DFT results

Q: What does r2SCAN+rVV10 shifted to the HSE06 gap give for palladium disulfide [No. 12]?
A: The computed energy difference ΔE (absorption onset minus band gap) is 0.25 eV, the photon energy at which the direct absorption coefficient reaches 10 μm⁻¹ is 1.55 eV, the α_dir(589 nm) is 47 per μm and the η_max of an ideal 0.5 μm thick solar cell (direct transitions only) is 22.9 %.